crystal & symmetry & functional & result \\
\hline
CaAg$_{2}$AlF$_{8}$ & P2/m, No. 10 & DFT-r2SCAN & average QTAIM atomic volume of Ag 17.1 Å³; average QTAIM atomic volume of Ca 12.5 Å³; average QTAIM atomic volume of Al 3.1 Å³; average QTAIM atomic volume of F 14.7 Å³ \\
ZnNi$_{5}$Se$_{8}$ & F$\bar{4}$3m, No. 216 & DFT-r2SCAN & average QTAIM atomic volume of Zn 14.4 Å³; average QTAIM atomic volume of Ni 11.5 Å³; average QTAIM atomic volume of Se 23.5 Å³ \\
Y2MnSi & Amm2 & DFT-r2SCAN & average QTAIM atomic volume of Y 18.2 Å³; average QTAIM atomic volume of Mn 26.8 Å³; average QTAIM atomic volume of Si 30.7 Å³ \\
Ra$_{4}$AmO$_{5}$ & I4, No. 79 & DFT-r2SCAN & average QTAIM atomic volume of Ra 28.6 Å³; average QTAIM atomic volume of Am 22.8 Å³; average QTAIM atomic volume of O 17.0 Å³ \\
SrAg$_{2}$MnS$_{4}$ & I$\bar{4}$2m, No. 121 & DFT-r2SCAN & average QTAIM atomic volume of Ag 20.2 Å³; average QTAIM atomic volume of Sr 18.8 Å³; average QTAIM atomic volume of Mn 11.7 Å³; average QTAIM atomic volume of S 25.7 Å³ \\
CaCo5Si3 & Cmcm & DFT-r2SCAN & average QTAIM atomic volume of Ca 13.1 Å³; average QTAIM atomic volume of Co 13.2 Å³; average QTAIM atomic volume of Si 14.8 Å³ \\
Ca2Ir2Sn2B & C2/m & DFT-r2SCAN & average QTAIM atomic volume of Ca 14.4 Å³; average QTAIM atomic volume of Ir 28.0 Å³; average QTAIM atomic volume of Sn 27.1 Å³; average QTAIM atomic volume of B 10.9 Å³ \\
Au$_{2}$TiAl & P4/mmm, No. 123 & DFT-r2SCAN & average QTAIM atomic volume of Au 24.0 Å³; average QTAIM atomic volume of Ti 11.0 Å³; average QTAIM atomic volume of Al 6.9 Å³ \\
ZrRh$_{4}$Pt$_{7}$ & P$\bar{1}$, No. 2 & DFT-r2SCAN & average QTAIM atomic volume of Zr 11.1 Å³; average QTAIM atomic volume of Rh 14.1 Å³; average QTAIM atomic volume of Pt 16.3 Å³ \\
Hf$_{3}$TiPt$_{2}$N & Immm, No. 71 & DFT-r2SCAN & average QTAIM atomic volume of Hf 13.6 Å³; average QTAIM atomic volume of Ti 9.3 Å³; average QTAIM atomic volume of Pt 29.2 Å³; average QTAIM atomic volume of N 11.2 Å³ \\
CdInSnCl$_{5}$ & C2/c, No. 15 & r2SCAN+rVV10 & average QTAIM atomic volume of Cd 20.1 Å³; average QTAIM atomic volume of In 32.3 Å³; average QTAIM atomic volume of Sn 22.5 Å³; average QTAIM atomic volume of Cl 33.7 Å³ \\
LiCuCdF$_{6}$ & P$\bar{3}$1c, No. 163 & DFT-r2SCAN & average QTAIM atomic volume of Li 2.8 Å³; average QTAIM atomic volume of Cu 7.0 Å³; average QTAIM atomic volume of Cd 14.2 Å³; average QTAIM atomic volume of F 13.5 Å³ \\